First-principles data

compound, space group, system, method, remark, result
three-Ga-backed N dangling-bond trap near the Al2O3-on-Al0.25Ga0.75N(0001) interface, -, "1.0 Å into the Al0.25Ga0.75N from interface 2, the N face, (000-1), of Al0.25Ga0.75N against Al2O3, total charge 0, reaction: N• + H2 → N-H + H", r2SCAN+rVV10, one path at one site in one model; not checked against measurements, ΔEFS vs. DB⁰ + H2(g) -0.14 eV; asymptotic reaction energy (separated reactants to separated products) -0.15 eV
gaseous ZnHF, -, -, PBE0-D3(BJ), -, molecular dipole moment 2.14 D; HOMO level -9.77 eV; calculated frontier orbital energy gap 9.16 eV; zero-point energy (ZPE) 22.3 kJ/mol; entropy at 298 K and standard pressure 233 J/(mol K); harmonic frequency of the strongest IR band 490 1/cm
zirconium-doped P6₃mc ZnO with 2.08% substitution on the zinc sublattice (8.8×10²⁰ dopant atoms/cm³), -, "periodic charge-neutral doping, pristine r2SCAN lattice constants, SOC not included", r2SCAN, not checked against measurements, Fermi level relative to the conduction band minimum 1.441 eV
bare NiO(100), -, "etch step CH3Cl(g) → CH3 (on 1 Ni) + Cl (on 1 Ni) (CH3Cl breaking its C-Cl bond), 1.38 nm² cell", r2SCAN+rVV10, not checked against measurements; a structure isn't fully relaxed; its electronic state is in doubt; no Hubbard U, "ΔE‡ relative to the adsorbed state 1.76 eV; transition-state energy relative to the separated reactants 1.14 eV; Ea,rev 1.16 eV; max_(i<j) (Ej − Ei) along the reaction path 1.76 eV"
monoclinic (P21/c) HfO2 with Sn on 6.25% of the cation sites, -, "clamped to the polar phase's (111) plane at 0% biaxial strain, in its own lowest orientation, one quasi-random Hf30Sn2O64 cell", r2SCAN, not checked against measurements, "orientationally averaged static dielectric constant, clamped cell 25.3; out-of-plane static dielectric constant at constant strain, long axis about 55° and twofold axis about 55° off the film normal, the normal lying in its acute angle 20.3; average high-frequency dielectric constant ε∞ 4.51; lowest principal static dielectric constant at constant strain 15.1; intermediate principal static dielectric constant at constant strain 22.8; maximum principal static dielectric constant, strain-clamped 37.9"
monoclinic HfO2, P2_1/c, "Si dopant on a Hf site, lowest-energy configuration for each charge state", r2SCAN, not checked against measurements, (0/-1) charge transition level above the VBM 3.88 eV; pressure coefficient of the (0/-1) transition level relative to the valence band maximum 28 meV/GPa; d[EC − ε(0/-1)]/dP -22 meV/GPa
isolated neutral Fe–Y atom pair, -, "lowest state found, impact parameter b = 0, vs. Ecm", scalar-relativistic MP2, "not checked against measurements; less sure, as one determinant describes the pair poorly; far from CCSD(T), as second order isn't enough", closest-approach distance at 3 eV 1.444 Å; closest-approach distance at 10 eV 1.342 Å
diamond cubic Si, Fd-3m, "Te on Si's site next to interstitial Cl, charge +1, atom: Si with 3 Si at 2.33 to 2.37 Å and 1 Te at 2.54 Å, 2.5 Å from the defect", HSE06 ΔSCF on r2SCAN geometries, such values missed their lab check; one k-point can split like atoms by about 0.3 eV; the frozen core may make Si's shifts 10 to 20% too large, Si 2p core-level shift relative to the perfect crystal 0.62 eV